First-principles data

r2SCAN ΔSCF on r2SCAN+rVV10 geometries predicts that a surface Ru atom (bonded to 9 Ru, and to N of the adsorbate; 0.1 Å above the adsorbate-free surface's top heavy atom; one of 4 alike) beside reacted Ta(NMe2)5 (split into C8H24N4Ta (on Ru) and C2H6N (on Ru)) on clean Ru(0001) surface (adsorbate coverage of 0.99 per nm²) (remark: its lab check passed, but had no case like this; other products may be lower) has a core-level Ru 3d5/2 binding energy (from the Fermi level, calibrated to one measured line) of 279.82 eV, a core-level Ru 3d5/2 binding-energy shift (relative to the substrate's own line) of -0.18 eV, an initial-state part of the Ru 3d5/2 shift (relative to the substrate's own line) of -0.16 eV and a final-state (screening) part of the Ru 3d5/2 shift (relative to the substrate's own line) of -0.02 eV.
PBEsol ΔSCF on r2SCAN+rVV10 geometries predicts that a surface Ru atom (bonded to 6 Al and 4 Ru, and to Sn of the adsorbate; level with the adsorbate-free surface's top heavy atom) beside reacted Sn(NMe2)4 (split into C6H18N3Sn (on Al and Ru) and C2H6N (on Al and Ru)) on bare (110) face of RuAl (adsorbate coverage of 1.00 per nm²) (remark: its lab check passed, but had no case like this; its calibration, in a metal, may not carry over; other products may be lower) has a core-level Ru 3d5/2 binding energy (from the Fermi level, calibrated to one measured line) of 278.79 eV.